First-principles data

We ran r2SCAN on Sn diffusing along the (101̄2)[12̄10] STGB of hcp Ru (remark: this method missed its lab check) and found that its energy barrier for migration along [12̄10] of the pair formed by Sn on a Ru site and a Ru vacancy is 2.72 eV and its energy barrier for migration along [101̄1̄] of the pair formed by Sn on a Ru site and a Ru vacancy is 3.24 eV.